DFT results

* ScZn3InO6 (space group No. 160), lattice parameters set to ScZn3GaO6 values: LDA computed band-gap energy 0.65 eV
* Be3Zn3SeTe5 (space group No. 156): LDA computed E_g^dir 0.866 eV
* K4Na2PSb (space group No. 187): PBEsol effective mass of electrons 0.11 m0
* omega-phase Ti, uniaxially strained by +1.5% along [0001]: LDA mean density of states in a window of roughly ±0.2 eV centred on E_F 1.049 states/eV per atom, mean magnitude of the group velocity on the Fermi surface 2.311 10⁵ m/s, strain energy 2.427 meV/atom, uniaxial stress (tension positive) 3.368 GPa